Simulation summary

formula	case	functional	remark	interaction energy at a separation of 0.45 Å [eV]	interaction energy at a separation of 0.5 Å [eV]	interaction energy at a separation of 0.6 Å [eV]	interaction energy at a separation of 0.7 Å [eV]	interaction energy at a separation of 0.8 Å [eV]	interaction energy at a separation of 0.9 Å [eV]
an isolated pair of neutral Hf and Tl atoms	lowest electronic state found, relative to the separate atoms	scalar-relativistic LDA	not checked against measurements	7688.1	5387.6	2746.1	1514.7	873.6	521.6